{"formula": "Si2 V3 W3", "sg": "R32", "xc": "r2SCAN", "resistivity × MFP, worst axis [×10⁻¹⁶ Ω m²]": 18.3}
{"formula": "Ag1 B1 Pt4", "sg": "C2/c", "xc": "r2SCAN", "resistivity × MFP, worst axis [×10⁻¹⁶ Ω m²]": 18.2}
{"formula": "P2 Pd15", "sg": "R-3", "xc": "r2SCAN", "resistivity × MFP, worst axis [×10⁻¹⁶ Ω m²]": 23.5}
{"formula": "B2 Mo2 V1", "sg": "Cmmm", "xc": "r2SCAN", "resistivity × MFP, worst axis [×10⁻¹⁶ Ω m²]": 14.3}
{"formula": "ordered W0.1Mo0.9", "sg": "P4/mmm", "xc": "r2SCAN", "resistivity × MFP, worst axis [×10⁻¹⁶ Ω m²]": 7.25}
{"formula": "Ca7 Cu3", "sg": "P6_3mc", "xc": "r2SCAN", "resistivity × MFP, worst axis [×10⁻¹⁶ Ω m²]": 25.3}
{"formula": "Y3NiPt2Sn3", "sg": "P-62m", "xc": "r2SCAN", "resistivity × MFP, worst axis [×10⁻¹⁶ Ω m²]": 41.4}
{"formula": "Ba1 Ga1 Mg2 Ni1", "sg": "P4/mmm", "xc": "r2SCAN", "resistivity × MFP, worst axis [×10⁻¹⁶ Ω m²]": 41.2, "spin polarization of the current [%]": 38}
{"formula": "Ge3 Mn2 Pd1 Sc3", "sg": "Amm2", "xc": "r2SCAN", "resistivity × MFP, worst axis [×10⁻¹⁶ Ω m²]": 174}
{"formula": "Ga3 Ir1 Rh2 Zr3", "sg": "P-62m", "xc": "r2SCAN", "resistivity × MFP, worst axis [×10⁻¹⁶ Ω m²]": 25.6}
{"formula": "La3 Ru1 Sb1", "sg": "Pnma", "xc": "r2SCAN+rVV10", "resistivity × MFP, worst axis [×10⁻¹⁶ Ω m²]": 87.5}
{"formula": "Ag2 Mg2 Sn1", "sg": "P4/mbm", "xc": "r2SCAN", "resistivity × MFP, worst axis [×10⁻¹⁶ Ω m²]": 13.7}